{"compound": "pristine TiN(100) after an uptake of 8.4 O atoms nm⁻²", "system": "recoil ejection of TiO4 from the surface, kick along the outward normal to the group TiO4 as a whole with ligands that it shared with its neighbours, which has 1 Ti-N and 4 O-Ti bonds to the surface and whose Ti lies 0.25 Å below the highest atom, 0.71 nm² cell at 0 K, one trajectory after a recoil of 29.64 eV", "method": "r2SCAN molecular dynamics", "gain in potential energy (at 114.72 fs) [eV]": 22.93}